| Crystal | Case | Theory | Remark | ΔE_B(O 1s, initial state) with respect to the pristine-film O average [eV] | O 1s BE shift (initial state only, same atom, defective minus pristine) [eV] |
|---|---|---|---|---|---|
| non-crystalline In–Ga–Zn oxide with [In]:[Ga]:[Zn] = 1:3:6 | O atom (bonded to 1 In, 1 Ga and 1 Zn; 2.90 Å from the defect) at an O vacancy holding one H (charge -1; as H on metal; the missing O was bonded to 1 In, 1 Ga and 2 Zn; nearest metals Zn at 1.9 Å, Zn at 2.0 Å, Ga at 2.0 Å, In at 2.2 Å and Zn at 2.8 Å) | r2SCAN | not checked against measurements; a learned potential made the glass; it may ionize in a larger cell; metals trap two of the electrons, and in HSE06 such forms are almost never as stable as charge +1; without the cell's charged background, about 0.2 eV higher per unit of positive charge; with the core hole its sign may differ | -0.54 | -0.21 |
| non-crystalline In–Ga–Zn oxide with [In]:[Ga]:[Zn] = 3:1:2 | O atom (bonded to 1 In, 1 Ga and 1 Zn; 3.28 Å from the defect) at interstitial H (charge -1; as H on metal; nearest metals Zn at 1.6 Å, Zn at 1.8 Å, Zn at 3.0 Å, Zn at 3.6 Å and Ga at 3.7 Å) | r2SCAN | not checked against measurements; a learned potential made the glass; usually not the lowest form at this charge; includes a lasting rearrangement of the glass; without the cell's charged background, about 0.2 eV higher per unit of positive charge; with the core hole its sign may differ | 0.11 | -0.03 |
| amorphous indium zinc oxide with an atomic In:Zn ratio of 5:1 | O atom (bonded to 3 In; to 4 In without the defect; 2.93 Å from the defect) at interstitial H (charge -1; as a hydroxyl; nearest metals Zn at 2.2 Å, In at 2.4 Å, In at 2.5 Å, In at 2.7 Å and In at 3.1 Å) | r2SCAN | not checked against measurements; a learned potential made the glass; the structure isn't a minimum in HSE06; it may ionize in a larger cell; metals trap two of the electrons, and in HSE06 such forms are almost never as stable as charge +1; includes a lasting rearrangement of the glass; without the cell's charged background, about 0.2 eV higher per unit of positive charge; with the core hole its sign may differ | -0.41 | -0.43 |
| amorphous Ga-Zn oxide (Ga:Zn = 2:1) | O atom (neighbours Ga at 1.84 Å (which has 4 O), Ga at 1.88 Å (3 O), Zn at 1.94 Å (4 O); 2.94 Å from the defect) at an O vacancy (charge 0; the missing O was bonded to 3 Ga; nearest metals Ga at 1.4 Å, Ga at 1.9 Å, Ga at 2.7 Å, Zn at 3.2 Å and Ga at 3.5 Å) | r2SCAN | not checked against measurements; a learned potential made the glass; with the core hole its sign may differ | -0.70 | -0.80 |
| amorphous In-Ga-Zn oxide (In:Ga:Zn = 3:2:1) | O atom (bonded to 1 In and 2 Ga; 3.70 Å from the defect) at interstitial H (charge -1; as a hydroxyl; nearest metals Ga at 2.4 Å, In at 2.8 Å, Zn at 2.9 Å, Zn at 3.0 Å and Ga at 3.6 Å) | r2SCAN | not checked against measurements; a learned potential made the glass; it may ionize in a larger cell; metals trap two of the electrons, and in HSE06 such forms are almost never as stable as charge +1; includes a lasting rearrangement of the glass; without the cell's charged background, about 0.2 eV higher per unit of positive charge; with the core hole its sign may differ | 0.21 | 0.26 |
| amorphous In-Ga-Zn oxide (In:Ga:Zn = 5:1:3) | O atom (bonded to 1 In, 1 Ga and 1 Zn; 3.23 Å from the defect) at interstitial H (charge +1; as a hydroxyl; nearest metals Ga at 2.5 Å, In at 2.6 Å, In at 2.6 Å, In at 2.9 Å and In at 3.1 Å) | r2SCAN | not checked against measurements; a learned potential made the glass; without the cell's charged background, about 0.2 eV higher per unit of positive charge; with the core hole its sign may differ | 0.32 | -0.01 |
| non-crystalline In–Ga–Zn oxide with [In]:[Ga]:[Zn] = 4:1:1 | O atom (bonded to 2 In and 2 Ga; 3.50 Å from the defect) at interstitial H (charge -1; as a hydroxyl; nearest metals In at 2.5 Å, In at 2.5 Å, Zn at 2.5 Å, In at 2.8 Å and In at 3.0 Å) | r2SCAN | not checked against measurements; a learned potential made the glass; metals trap two of the electrons, and in HSE06 such forms are almost never as stable as charge +1; includes a lasting rearrangement of the glass; without the cell's charged background, about 0.2 eV higher per unit of positive charge; with the core hole its sign may differ | -0.01 | 0.15 |
| amorphous indium gallium oxide with an atomic In:Ga ratio of 3:1 | O atom (bonded to 3 In and 1 Ga; 3.00 Å from the defect) at an O vacancy (charge +2; the missing O was bonded to 4 In; nearest metals In at 2.5 Å, In at 2.6 Å, In at 2.7 Å, In at 2.8 Å and Ga at 2.9 Å) | r2SCAN | not checked against measurements; a learned potential made the glass; without the cell's charged background, about 0.2 eV higher per unit of positive charge; with the core hole its sign may differ | 0.12 | 0.33 |
| amorphous In-Ga-Zn oxide (In:Ga:Zn = 1:4:1) | O atom (bonded to 2 Ga and 1 Zn; 1.63 Å from the defect) at an O vacancy holding two H (charge +2; as one H on metal and a hydroxyl; the missing O was bonded to 3 Ga and 1 Zn; nearest metals Ga at 1.8 Å, Ga at 2.0 Å, Ga at 2.4 Å, Zn at 2.7 Å and Ga at 3.5 Å) | r2SCAN | not checked against measurements; a learned potential made the glass; without the cell's charged background, about 0.2 eV higher per unit of positive charge; with the core hole its sign may differ | 0.09 | 0.91 |
| amorphous In-Zn oxide (In:Zn = 1:1) | O atom (bonded to 3 In; 3.19 Å from the defect) at interstitial H (charge -1; as a hydroxyl; nearest metals Zn at 2.3 Å, Zn at 2.5 Å, In at 2.8 Å, Zn at 3.3 Å and In at 3.3 Å) | r2SCAN | not checked against measurements; a learned potential made the glass; it may ionize in a larger cell; metals trap two of the electrons, and in HSE06 such forms are almost never as stable as charge +1; without the cell's charged background, about 0.2 eV higher per unit of positive charge; with the core hole its sign may differ | -0.18 | -0.19 |
| amorphous gallium zinc oxide with an atomic Ga:Zn ratio of 5:1 | O atom (bonded to 2 Ga and 1 Zn; 2.49 Å from the defect) at interstitial H (charge -1; as a hydroxyl; nearest metals Ga at 2.3 Å, Zn at 2.4 Å, Ga at 2.6 Å, Ga at 3.1 Å and Zn at 3.2 Å) | r2SCAN | not checked against measurements; a learned potential made the glass; metals trap two of the electrons; without the cell's charged background, about 0.2 eV higher per unit of positive charge; with the core hole its sign may differ | 0.05 | -0.20 |
| amorphous gallium zinc oxide with an atomic Ga:Zn ratio of 1:1 | O atom (bonded to 2 Ga and 1 Zn; 3.61 Å from the defect) at interstitial H (charge -1; as a hydroxyl; nearest metals Ga at 2.4 Å, Zn at 2.5 Å, Zn at 2.5 Å, Ga at 2.8 Å and Ga at 3.0 Å) | r2SCAN | not checked against measurements; a learned potential made the glass; metals trap two of the electrons; without the cell's charged background, about 0.2 eV higher per unit of positive charge; with the core hole its sign may differ | -0.20 | -0.05 |
| amorphous indium zinc oxide with an atomic In:Zn ratio of 2:1 | O atom (bonded to 1 In and 3 Zn; 3.87 Å from the defect) at interstitial H (charge -1; as a hydroxyl; nearest metals Zn at 2.5 Å, In at 2.5 Å, Zn at 2.5 Å, In at 2.9 Å and Zn at 3.1 Å) | r2SCAN | not checked against measurements; a learned potential made the glass; it may ionize in a larger cell; metals trap two of the electrons, and in HSE06 such forms are almost never as stable as charge +1; without the cell's charged background, about 0.2 eV higher per unit of positive charge; with the core hole its sign may differ | -0.23 | 0.21 |
| amorphous In-Ga-Zn oxide (In:Ga:Zn = 1:2:1) | O atom (bonded to 1 Ga and 2 Zn; to 1 In, 1 Ga and 2 Zn without the defect; 2.48 Å from the defect) at an O vacancy (charge +2; the missing O was bonded to 2 In, 1 Ga and 1 Zn; nearest metals Ga at 2.1 Å, In at 2.3 Å, Zn at 2.6 Å, In at 3.1 Å and Zn at 3.3 Å) | r2SCAN | not checked against measurements; a learned potential made the glass; without the cell's charged background, about 0.2 eV higher per unit of positive charge; with the core hole its sign may differ | 0.01 | 0.22 |
| amorphous indium gallium oxide with an atomic In:Ga ratio of 1:5 | O atom (bonded to 3 Ga; 3.42 Å from the defect) at interstitial H (charge -1; as a hydroxyl; nearest metals Ga at 2.3 Å, Ga at 2.5 Å, Ga at 2.6 Å, Ga at 2.7 Å and Ga at 2.9 Å) | r2SCAN | not checked against measurements; a learned potential made the glass; metals trap two of the electrons, and in HSE06 such forms are almost never as stable as charge +1; includes a lasting rearrangement of the glass; without the cell's charged background, about 0.2 eV higher per unit of positive charge; with the core hole its sign may differ | -0.20 | -0.14 |
| amorphous In-Ga-Zn oxide (In:Ga:Zn = 3:1:1) | O atom (bonded to 3 In and 1 Zn; 2.67 Å from the defect) at an O vacancy (charge 0; the missing O was bonded to 3 In and 1 Zn; nearest metals In at 1.8 Å, In at 2.1 Å, Zn at 2.4 Å, In at 2.4 Å and Ga at 2.9 Å) | r2SCAN | not checked against measurements; a learned potential made the glass; with the core hole its sign may differ | 0.70 | 0.54 |
| amorphous indium gallium oxide with an atomic In:Ga ratio of 1:2 | O atom (bonded to 2 In and 1 Ga; 3.72 Å from the defect) at interstitial H (charge +1; as a hydroxyl; nearest metals Ga at 2.3 Å, In at 2.4 Å, In at 2.6 Å, Ga at 2.7 Å and In at 2.9 Å) | r2SCAN | not checked against measurements; a learned potential made the glass; without the cell's charged background, about 0.2 eV higher per unit of positive charge; with the core hole its sign may differ | 0.11 | 0.05 |
| a-InGaZnO4 (cooling rate 3 K/ps) | O atom (bonded to 2 Ga and 2 Zn; to 1 Ga and 2 Zn without the defect; 2.96 Å from the defect) at interstitial H (charge +1; as a hydroxyl; nearest metals Ga at 2.2 Å, Zn at 2.4 Å, Zn at 2.4 Å, Zn at 2.5 Å and In at 2.7 Å) | r2SCAN | not checked against measurements; a learned potential made the glass; without the cell's charged background, about 0.2 eV higher per unit of positive charge; with the core hole its sign may differ | -0.12 | 0.10 |
| amorphous indium gallium oxide with an atomic In:Ga ratio of 2:1 | O atom (bonded to 1 In and 2 Ga; 2.57 Å from the defect) at an O vacancy holding one H (charge -1; as H on metal; the missing O was bonded to 2 In and 2 Ga; nearest metals In at 1.6 Å, In at 2.0 Å, Ga at 2.2 Å, Ga at 3.0 Å and Ga at 3.3 Å) | r2SCAN | not checked against measurements; a learned potential made the glass; it may ionize in a larger cell; metals trap two of the electrons, and in HSE06 such forms are almost never as stable as charge +1; includes a lasting rearrangement of the glass; without the cell's charged background, about 0.2 eV higher per unit of positive charge; with the core hole its sign may differ | -0.27 | -0.34 |
| amorphous In-Ga-Zn oxide (In:Ga:Zn = 2:1:2) | O atom (bonded to 2 Ga and 1 Zn; 2.75 Å from the defect) at an O vacancy holding one H (charge +1; as H on metal; the missing O was bonded to 1 In, 1 Ga and 1 Zn; nearest metals Ga at 1.7 Å, In at 2.3 Å, Zn at 2.4 Å, In at 3.3 Å and Zn at 3.3 Å) | r2SCAN | not checked against measurements; a learned potential made the glass; without the cell's charged background, about 0.2 eV higher per unit of positive charge; with the core hole its sign may differ | 0.22 | -0.19 |
| amorphous indium zinc oxide with an atomic In:Zn ratio of 1:2 | O atom (bonded to 1 In and 3 Zn; 3.33 Å from the defect) at an O vacancy holding one H (charge +1; as H on metal; the missing O was bonded to 2 In and 1 Zn; nearest metals Zn at 1.8 Å, In at 2.0 Å, In at 2.3 Å, In at 3.2 Å and Zn at 3.5 Å) | r2SCAN | not checked against measurements; a learned potential made the glass; without the cell's charged background, about 0.2 eV higher per unit of positive charge; with the core hole its sign may differ | 0.50 | 0.34 |
| non-crystalline In–Ga–Zn oxide with [In]:[Ga]:[Zn] = 2:1:3 | O atom (bonded to 2 In and 2 Zn; 3.80 Å from the defect) at an O vacancy (charge +2; the missing O was bonded to 3 In and 1 Zn; nearest metals In at 2.1 Å, In at 2.4 Å, In at 2.7 Å, Zn at 2.8 Å and Zn at 3.4 Å) | r2SCAN | not checked against measurements; a learned potential made the glass; includes a lasting rearrangement of the glass; without the cell's charged background, about 0.2 eV higher per unit of positive charge; with the core hole its sign may differ | 0.19 | -0.38 |
| non-crystalline In–Ga–Zn oxide with [In]:[Ga]:[Zn] = 2:3:1 | O atom (bonded to 1 In and 2 Ga; 2.72 Å from the defect) at an O vacancy holding two H (charge 0; as two H on metals; the missing O was bonded to 2 In and 2 Ga; nearest metals Ga at 2.2 Å, In at 2.3 Å, In at 2.4 Å, Ga at 2.5 Å and In at 3.4 Å) | r2SCAN | not checked against measurements; a learned potential made the glass; with the core hole its sign may differ | 0.01 | 0.11 |
| amorphous indium zinc oxide with an atomic In:Zn ratio of 1:3 | O atom (bonded to 1 In and 3 Zn; 2.18 Å from the defect) at an O vacancy holding two H (charge 0; as two H on metals; the missing O was bonded to 1 In and 3 Zn; nearest metals In at 2.0 Å, Zn at 2.1 Å, Zn at 2.1 Å, Zn at 2.3 Å and In at 3.3 Å) | r2SCAN | not checked against measurements; a learned potential made the glass; with the core hole its sign may differ | -0.10 | 0.49 |
| amorphous indium gallium oxide with an atomic In:Ga ratio of 1:1 | O atom (bonded to 2 In and 1 Ga; 2.66 Å from the defect) at an O vacancy (charge 0; the missing O was bonded to 1 In and 2 Ga; nearest metals Ga at 1.5 Å, Ga at 1.7 Å, In at 2.3 Å, In at 3.5 Å and In at 3.6 Å) | r2SCAN | not checked against measurements; a learned potential made the glass; with the core hole its sign may differ | -0.37 | -0.11 |
| amorphous gallium zinc oxide with an atomic Ga:Zn ratio of 1:2 | O atom (bonded to 1 Ga and 2 Zn; 3.38 Å from the defect) at an O vacancy (charge +2; the missing O was bonded to 4 Zn; nearest metals Zn at 2.4 Å, Zn at 2.5 Å, Zn at 2.7 Å, Zn at 2.8 Å and Zn at 3.2 Å) | r2SCAN | not checked against measurements; a learned potential made the glass; without the cell's charged background, about 0.2 eV higher per unit of positive charge; with the core hole its sign may differ | 0.26 | 0.06 |
| amorphous In-Zn oxide (In:Zn = 1:5) | O atom (bonded to 1 In and 3 Zn; 3.00 Å from the defect) at interstitial H (charge +1; as a hydroxyl; nearest metals Zn at 2.2 Å, Zn at 2.3 Å, Zn at 2.4 Å, Zn at 2.5 Å and Zn at 2.6 Å) | r2SCAN | not checked against measurements; a learned potential made the glass; without the cell's charged background, about 0.2 eV higher per unit of positive charge; with the core hole its sign may differ | 0.22 | 0.23 |
| amorphous gallium zinc oxide with an atomic Ga:Zn ratio of 1:5 | O atom (bonded to 1 Ga and 2 Zn; 2.75 Å from the defect) at an O vacancy holding one H (charge +1; as H on metal; the missing O was bonded to 1 Ga and 3 Zn; nearest metals Ga at 1.7 Å, Zn at 2.0 Å, Zn at 2.3 Å, Zn at 2.4 Å and Zn at 3.4 Å) | r2SCAN | not checked against measurements; a learned potential made the glass; without the cell's charged background, about 0.2 eV higher per unit of positive charge; with the core hole its sign may differ | 0.01 | 0.21 |
| non-crystalline In–Ga–Zn oxide with [In]:[Ga]:[Zn] = 5:1:6 | O atom (bonded to 2 In and 1 Zn; 3.71 Å from the defect) at an O vacancy (charge 0; the missing O was bonded to 1 In and 3 Zn; nearest metals In at 1.8 Å, Zn at 1.9 Å, Zn at 2.1 Å, Zn at 2.7 Å and Zn at 3.7 Å) | r2SCAN | not checked against measurements; a learned potential made the glass; with the core hole its sign may differ | -0.29 | -0.25 |
| amorphous In-Ga-Zn oxide (In:Ga:Zn = 10:1:1) | O atom (bonded to 3 In; 2.80 Å from the defect) at an O vacancy holding one H (charge -1; as H on metal; the missing O was bonded to 4 In; nearest metals In at 2.0 Å, In at 2.4 Å, Zn at 2.6 Å, In at 2.8 Å and In at 2.8 Å) | r2SCAN | not checked against measurements; a learned potential made the glass; it may ionize in a larger cell; metals trap two of the electrons, and in HSE06 such forms are almost never as stable as charge +1; includes a lasting rearrangement of the glass; without the cell's charged background, about 0.2 eV higher per unit of positive charge; with the core hole its sign may differ | -0.10 | 0.03 |